Within r2SCAN+rVV10, CoS3V [P21/m] is found to have an effective mass of electrons along the crystallographic b axis of 1.4 m_0, an electron effective mass at 4° from [10−1] of 1.4 m_0 and an effective mass of electrons at an angle of 21° to the normal of the (100) plane of 4.7 m_0. Ca3NbO6 [P21/c] was studied in r2SCAN, where its Drude plasma frequency equals 0.63 eV, its vF,rms equals 0.98 ×10⁵ m/s, its λ × ρ0 equals 133 ×10⁻¹⁶ Ω m², its minimum plasma frequency equals 0.50 eV, its maximum plasma frequency equals 0.82 eV and its resistivity scaling figure of merit ρλ for the best axis equals 85.0 ×10⁻¹⁶ Ω m².